First-principles data

diamond cubic Si (Fd$\bar{3}$m, #227), Al on a lattice site complexed with Ga on a lattice site (AlSi–GaSi), charge -1, spin 1/2, about C3v symmetry, nucleus: Si with 4 Si at 2.35 to 2.36 Å, 5.83 Å from the atom with the most spin, mean of 3 alike by DD-PBE0 on HSE06 geometries (remark: the isotropic part lacks core polarization) => ²⁹Si isotropic hyperfine coupling constant -8.98 MHz, b(²⁹Si) (A∥ = a + 2b) -1.79 MHz